First-principles data

## zircon-type HfSiO4, H_i-Ti_Hf, charge +1, C1 symmetry, local vibrational mode: the 3rd highest of 4, a bend or wag of H across its bond to O, in a phonon gap
r2SCAN results
kinetic energy distribution (KED) fraction for the H atom in the defect: 0.44
fraction of the mode's kinetic energy on one O atom 0.99 Å from the defect H atom: 0.32
fractional contribution to the mode kinetic energy from a Si atom in the neighbourhood of the defect: 0.12
tilt of the defect H atom's oscillation direction away from the c-axis: 34 °

## fluorinated alpha-Al2O3(0001) with 15.3 bridging F/nm², following adsorption of 2.9 HF/nm², 1.37 nm² surface cell
r²SCAN+rVV10 results
remark: a rebuilt layer, which a real surface needn't reach; from a provisional projection
mean ICOHP for H-O pairs where the added H binds to 1 O: -9.11 eV
⟨ICOBI⟩(H–O), added H, CN_O = 1: 0.74

## Si-N bond scission by aqueous H3PO4 in Si(NH2)3-NHSi(OH)3 (a model cluster for Si3N4), 3 extra explicit H2O, [etchant] = 1 M, associative alternative to the lowest pathway found
ωB97M-V/C-PCM//B3LYP-D4 results
remark: this method missed its lab check; ωB97M-V's Si-N barriers are far below those from measured etch rates
Gibbs energy of activation at 25 °C taken as the largest increase from the reactants or any preceding minimum: 63.6 kJ mol⁻¹

## TiN (100), bare, reaction [C4H7O]* + MoCl5 → Cl* + [C4H7O]MoCl4* at a full inhibitor layer of butanal (bound by butanal → C4H7O* + ½ H2; 5.6 per nm²), less one molecule per cell,, cell footprint 1.78 nm², gas pressure set to 10 Pa
transition-state theory on optB88-vdW//r²SCAN+rVV10 results
remark: not checked against measurements; an upper limit; in the adsorbed product the ligand only bridges to the surface; its electronic state is in doubt; other bonds change too; the adsorbed precursor is ionized, so this holds only at about one per cell; with estimated vibrations
log10 of the net rate per site in s⁻¹ at 250 °C, ignoring competing reactions: 4.1
log10 of the net rate per site in s⁻¹ at 400 °C, ignoring competing reactions: 4.1
log10 of the net rate per site in s⁻¹ at 550 °C, ignoring competing reactions: 3.3

## free-standing slab model of the anatase (I41/amd) TiO2 (100) surface containing 8 cation layers, biaxial strain ε = -2%, bare surfaces
r²SCAN+rVV10 results
remark: not checked against measurements
tension-positive in-plane stress of the strain-matched bulk in the direction of the 3.70 Å cell edge: -9.18 GPa
in-plane σ_bulk perpendicular to the 3.70 Å cell edge at the same strain (σ > 0 in tension): -5.29 GPa
absolute value of the bulk shear stress τ_xy at the film's strain (x along the 3.70 Å lattice vector, z along the film normal): 0.00 GPa
surface stress component parallel to the 3.70 Å lattice vector (positive = tensile): 2.73 N/m
surface stress τ transverse to the 3.70 Å unit-cell edge (τ > 0 tensile): 1.13 N/m
absolute in-plane shear surface stress parallel to the 3.70 Å cell edge: 0.00 N/m

## hydrogen-passivated (2×1) reconstruction of the silicon (001) surface, outside the reaction site, reaction Si3H8(g) → Si2H5* + SiH3* (dissociative adsorption) at neighbouring atoms of two dimers in one row (bare Ge and bare Ge), 2.36 nm² surface cell
RPBE//r²SCAN+rVV10 results
remark: r2SCAN+rVV10 missed its lab check on barriers
E_a from the adsorbed state: 0.48 eV
transition state energy with respect to the isolated reactants: 0.62 eV
reverse barrier: 2.00 eV
ΔE‡_overall, largest rise from any state to a subsequent one: 0.62 eV

## gas-phase reaction Hf(CH3O)(MeCp)2(CH3) + cyclo[OSiH2OSiH2] → Hf(OSiH2OSiH2CH3)(CH3O)(MeCp)2, second reactant: a molecular model of a siloxane ring of two Si; surface modeled: silica
ωB97M-V//ωB97X-D3(BJ) results
transmission coefficient κ (Eckart tunneling, highest TS, 100 °C): 1
transmission coefficient κ (Eckart tunneling, highest TS, 200 °C): 1
transmission coefficient κ (Eckart tunneling, highest TS, 300 °C): 1
transmission coefficient κ (Eckart tunneling, highest TS, 400 °C): 1

## C vacancy near the interface of SiO2 on 4H-SiC(1-100), distance to interface 1: 5.6 Å, within 4H-SiC, site coordination: 4 Si
HSE06 results
remark: one site in one model; not converged with the cell's size; an unsure charge correction; this method missed its lab check; includes rebonding
offset ΔQ of the potential energy minima in the configuration coordinate diagram, 0/-3: 12.6 amu^½ Å

## an isolated pair of neutral Fe and Rh atoms, lowest electronic state found, classical scattering by the repulsive part of the potential, Fe striking Rh at rest, by laboratory energy
scalar-relativistic r²SCAN results
remark: not checked against measurements
stopping cross section due to elastic nuclear collisions at 154 eV: 259 eV Å²
stopping cross section due to elastic nuclear collisions at 463 eV: 504 eV Å²
stopping cross section due to elastic nuclear collisions at 1543 eV: 962 eV Å²
stopping cross section due to elastic nuclear collisions at 4628 eV: 1560 eV Å²

## Be-doped m-HfO2 (P21/c), 3.12 cat% Be, with 1.56% compensating O vacancies, 0% biaxial strain relative to the polar phase's (111) plane, lowest-energy orientation for this phase, one Hf31BeO63 SQS cell
r2SCAN results
remark: not checked against measurements; the monoclinic phase is strongly distorted
smallest pseudocubic lattice constant: 5.064 Å
intermediate-length cell edge in the pseudocubic setting: 5.163 Å
longest pseudocubic lattice parameter: 5.398 Å

## Nb [Im-3m], Ru diffusion via vacancies, substituting for Nb, as a complex with a vacant Nb site
optB86b-vdW on r²SCAN geometries results
remark: the same calculation in r2SCAN missed its lab check on differences between solutes
diffusion activation energy at the equilibrium vacancy concentration: 4.27 eV
extrinsic diffusion activation energy (fixed vacancy concentration): 1.47 eV

## gas-phase dissociative electron attachment e⁻ + Cu(OH)(dmap) → Cu(OH) + dmap⁻, dmap: 1-dimethylamino-2-propoxo
PBE0-D3(BJ)//ωB97X-D3(BJ) results
remark: not checked against measurements
E_th (thermochemical, 0 K): 1.61 eV

## Sb in place of one Ru atom 2.1 Å below the Ru(0001) surface
r²SCAN+rVV10 on rescaled rev-vdW-DF2 geometries results
remark: the same calculation in rev-vdW-DF2 missed its lab check on pure metals
substitutional impurity formation energy (μ_Sb set by gaseous SbH3 minus 3/2 H2, μ_Ru by bulk solid Ru): -0.54 eV
energy of the impurity at this site relative to the same kind of site 4.2 Å deep (negative means more stable here): -0.08 eV

## reaction Al(N(CH3)2)(hfac)* → Al(hfac)* + N(CH3)2* on Al-terminated θ-CuAl2(001), hfac: hexafluoroacetylacetonate
RPBE//rev-vdW-DF2 results
remark: this method puts whole depositions too far uphill
energy of reaction with all species adsorbed separately: 1.17 eV

## gas-phase ion-pair formation e⁻ + Mo(NtBu)Me2 → Mo(NtBu)Me⁺ + CH3⁻ + e⁻
B2GP-PLYP-D3(BJ)//ωB97X-D3(BJ) results
remark: not checked against measurements; spin-contaminated
E_th (thermochemical, 0 K): 9.00 eV

## SiHBr3 on Si-terminated TaSi2(10-12)
detailed balance with unit sticking on r²SCAN+rVV10//rev-vdW-DF2 results
remark: the same calculation in rev-vdW-DF2 missed its lab check on binding energies
log10 of the rate constant for desorption in s⁻¹ at 200 °C: 12.0
log10 of the rate constant for desorption in s⁻¹ at 300 °C: 12.8
log10 of the rate constant for desorption in s⁻¹ at 400 °C: 13.3

## Hf0.5Zr0.5O2 (polar orthorhombic, No. 29) doped with In and Ta on 3.12% and 3.12% of the cation sites respectively, fully relaxed, single Hf15Zr15InTaO64 SQS
r²SCAN+rVV10 results
remark: not checked against measurements
arithmetic mean of the Voigt and Reuss bulk moduli: 217 GPa
isotropic aggregate shear modulus, (G_V + G_R)/2: 113 GPa

## amorphous Si3N4 surface with 4.3 F atoms and 4.3 NH groups per nm², reaction BuSH → SBu* + H* (by S-H scission, opening one of the surface's Si-N bonds; BuSH = butanethiol), 1.16 nm² supercell
ωB97M-V//r²SCAN+rVV10 results
remark: r2SCAN+rVV10 missed its lab check on barriers; its edge-sharing tetrahedra may be unusually reactive; one patch of a glass that a learned potential made; the slab has a lower form
activation barrier relative to the adsorbed state: 1.24 eV
TS energy relative to separated reactants: 0.47 eV

## WSi2 [I4/mmm], C atoms randomly occupying interstitial sites, 3.2 for every 100 atomic sites of the perfect crystal
r²SCAN on PBEsol geometries results
remark: the interstitials may not be on their most stable site
g(E_F), electronic density of states per atom at the Fermi level: 0.095 states/(eV atom)

## ZnF2(110), reaction Zn(acac)2* → Zn vacancy + Zn(acac)2(g) at a top Zn atom (originally bonded to 5 F), 1.65 nm² cell
r²SCAN+rVV10 results
remark: not checked against measurements; a state may be metastable; crowded by its periodic images
energy to desorb the etch product: 2.98 eV

## neutral Ba atom interacting with a second neutral Ba atom in vacuum, ΔE = E_pair − ΣE_atom, lowest electronic state identified
scalar-relativistic MP2 results
remark: not checked against measurements
two-body interaction energy at 0.9 Å separation: 535.6 eV
two-body interaction energy at 1 Å separation: 361.0 eV
two-body interaction energy at 1.1 Å separation: 254.1 eV
two-body interaction energy at 1.3 Å separation: 134.0 eV
two-body interaction energy at 1.4 Å separation: 98.57 eV
two-body interaction energy at 1.5 Å separation: 71.59 eV

## gas-phase reaction ZnCl(NEt2) → ZnCl(NHEt) + C2H4
transition-state theory on CCSD(T)//PBE0-D3(BJ) results
remark: not checked against measurements
log10 k∞ (s⁻¹) at 200 °C: -16.9
log10 k∞ (s⁻¹) at 300 °C: -11.5
log10 k∞ (s⁻¹) at 400 °C: -7.8

## an isolated pair of neutral Li and Xe atoms, lowest electronic state found
scalar-relativistic r²SCAN results
highest occupied orbital eigenvalue ε_H at 0.1 Å: -2.40 eV
highest occupied orbital eigenvalue ε_H at 0.125 Å: -1.99 eV
highest occupied orbital eigenvalue ε_H at 0.15 Å: -2.33 eV
highest occupied orbital eigenvalue ε_H at 0.2 Å: -2.31 eV
highest occupied orbital eigenvalue ε_H at 0.25 Å: -2.32 eV
highest occupied orbital eigenvalue ε_H at 0.3 Å: -2.34 eV

## gas-phase dissociative electron attachment e⁻ + SiF(NMe2) → SiF + NMe2⁻
r²SCAN-D4//ωB97X-D3(BJ) results
remark: not checked against measurements
E_th (thermochemical, 0 K): 3.57 eV

## AlIr [Pm-3m], slip by 1/2[1-11] on the (110) plane, in-plane biaxial strain of −2% (negative = compressive)
r2SCAN results
remark: not checked against measurements
ideal shear strength (atoms relaxed only normal to the slip plane): 10.21 GPa
γ-surface energy at the full slip vector, atoms relaxed only perpendicular to the slip plane: 1270 mJ/m²

## an isolated pair of neutral Zn and Ta atoms, lowest electronic state found, relative to the separate atoms
scalar-relativistic r²SCAN results
remark: not checked against measurements; lacks spin-orbit coupling, which matters here
two-body interaction energy at 1.6 Å separation: 11.38 eV
two-body interaction energy at 1.8 Å separation: 4.762 eV
two-body interaction energy at 2 Å separation: 1.673 eV
two-body interaction energy at 2.2 Å separation: 0.172 eV
two-body interaction energy at 2.4 Å separation: -0.432 eV
two-body interaction energy at 2.6 Å separation: -0.581 eV

## N vacancy near the SiO2/polar-GaN interfaces, 3.9 Å into the GaN from interface 1, the Ga face, (0001), of GaN against SiO2, total charge +2, reaction: H in the N vacancy → the vacancy + H on a nearby anion
HSE06 results
remark: one path at one site in one model; not checked against measurements
forward reaction barrier: 2.23 eV
reverse barrier: 1.33 eV
energy change of the reaction (products minus reactants): 0.89 eV

## reaction H2O* + O* → 2 OH* on Mo(110) precovered with 10.7 O per nm², surface cell area 1.12 nm²
harmonic transition-state theory on optB88-vdW//rev-vdW-DF2 results
remark: the same calculation in rev-vdW-DF2 missed its lab check on clean surfaces' barriers; the layer rearranges into a lower form than its reference; the layer has a lower arrangement that the search missed
log10 of the site-normalized forward rate constant in s⁻¹ at unit coverages, 200 °C: 9.0
log10 of the site-normalized forward rate constant in s⁻¹ at unit coverages, 300 °C: 9.6
log10 of the site-normalized forward rate constant in s⁻¹ at unit coverages, 400 °C: 10.0

## non-crystalline SiO2 with 4.1 surface OH groups per square nanometer, reaction O-H* + HfCp2Cl2 → O-Hf(C5H5)2Cl* + HCl (HfCp2Cl2 = dichlorobis(cyclopentadienyl)hafnium) at a full inhibitor layer of acetic acid (bound by AcOH + OH* → C2H3O2* + H2O; 3.4 per nm²), 1.45 nm² supercell
ωB97M-V//r²SCAN+rVV10 results
remark: not checked against measurements; a spectator ligand has slipped on or left its metal; an unconfirmed saddle; one patch of a glass that a learned potential made; the slab has a lower form
TS energy relative to separated reactants: 1.74 eV
activation barrier relative to the adsorbed state: 2.79 eV
E_TS(inhibited) − E_TS(uninhibited), each at its best site: 2.17 eV

## aqueous conversion of [Ni(C4H4O5)(H2O)5] (octahedral, triplet, ligand bound by 1 carboxyl O, protonated at alcohol O) to [Ni(C4H4O5)(H2O)3] (octahedral, triplet, ligand bound by 1 alcohol OH and 2 carboxyl O, protonated at coordinated alcohol O), balanced by liquid water; ligand, in any protonation state: L-malate
r²SCAN-D4/SMD//B3LYP-D4 with no outer waters results
remark: not checked against measurements
change in standard Gibbs free energy at 25 °C: -7.5 kJ mol⁻¹

## clean Ir(111) surface, C atom (in C2H5Zn; bonded to 3 H and C) of reacted ZnEt2 (split into C2H5Zn (on Ir) and C2H5 (on Ir)), surface coverage 0.98 nm⁻²
PBEsol ΔSCF on r²SCAN+rVV10 geometries results
remark: its lab check passed, but had no case like this; other products may be lower
E_B(C 1s) (E_F = 0, calibrated to one experimental line): 283.73 eV

## the reaction Al(CH3CH(CH2)CH3)2Cl* → Al(CH3CH(CH2)CH3)2* + Cl* on Al/Ni-terminated NiAl(110)
harmonic transition-state theory on optB88-vdW//rev-vdW-DF2 results
remark: the same calculation in rev-vdW-DF2 missed its lab check on barriers; the saddle has no imaginary mode on a rigid slab
log10(k_1/s⁻¹), forward step, T = 200 °C: 9.3
log10(k_1/s⁻¹), forward step, T = 300 °C: 9.9
log10(k_1/s⁻¹), forward step, T = 400 °C: 10.4
log10 of the backward rate constant in site⁻¹ s⁻¹ at 300 °C and unit coverages: 11.3
log10 of the reaction probability per incident gas molecule at 300 °C: 0.0